Calculated properties

## splitting of chemisorbed SiCl2F2 into adsorbed SiCl2F and a fluorine adatom on Si-terminated NbSi2(10-12)
RPBE//rev-vdW-DF2 results
TS energy vs. gas-phase reactant: 1.24 eV

## amorphous gallium zinc oxide with an atomic Ga:Zn ratio of 1:1, Ga atom (bonded to 4 O at 1.81 to 1.87 Å), pristine, quenched model 2
r2SCAN with semicore states results
remark: such values missed their lab check; a learned potential made the glass
⁷¹Ga quadrupolar coupling constant C_Q: 24.5 MHz

## amorphous indium gallium zinc oxide with an atomic ratio of In:Ga:Zn = 3:1:2, O atom (bonded to 3 In and 1 Zn; 3.23 Å from the defect) at interstitial H (charge -1; as H on metal; nearest metals Zn at 1.7 Å, In at 1.9 Å, In at 2.8 Å, Zn at 3.0 Å and Zn at 3.2 Å)
r2SCAN meta-GGA results
remark: not checked against measurements; a learned potential made the glass; usually not the lowest form at this charge; includes a lasting rearrangement of the glass; without the cell's charged background, about 0.2 eV higher per unit of positive charge; with the core hole its sign may differ
O 1s binding energy shift without final-state effects, relative to the O average in the defect-free film: 0.90 eV
initial-state contribution to the O 1s binding energy shift, referenced to the same atom with no defect present: 0.09 eV

## glassy phosphosilicate network of composition Si32P4O74 with 0.125 P atoms per Si, reaction P=O + NH3 → P(NH2)-OH of one molecule with one P=O bond, at one 1.45 Å bond picked as typical, with the attacked P bonded to 4 O, and the double bond's O to 1 P, in the product
r2SCAN+rVV10 results
remark: the glass is a bond-switching model; other bonds change too
distance from the attacked P to the double bond's O: 1.60 Å
distance between the attacked P and the N of the molecule: 1.83 Å
separation between the incoming molecule's N and the transferred H: 3.32 Å
distance from the double bond's O to the transferred H: 0.97 Å